formula	system	theory	remark	E_initial w.r.t. isolated dangling bond (q = 0) + H₂(g) + hole at the Si₀.₅Ge₀.₅ VB edge [eV]	energy of the transition structure minus the summed energies of a lone neutral dangling bond, a gas-phase H₂ molecule and a hole at the Si₀.₅Ge₀.₅ VB maximum [eV]	energy of the final state with respect to the bare neutral dangling bond, a free H₂ molecule and a hole at the Si₀.₅Ge₀.₅ valence band maximum [eV]
a Si dangling bond (backed by one Ge, one O and one Si) near the interface of HfO2/SiO2 on Si0.5Ge0.5(001) strained to Si	0.7 Å into the Si0.5Ge0.5 from interface 1, the upper (001) face of Si0.5Ge0.5 against SiO2, total charge +1, reaction: Si-H + H on an anion → bare Si + H2	HISS	one path at one site in one model; the same calculation in HSE06 missed its lab check	-0.11	0.22	0.00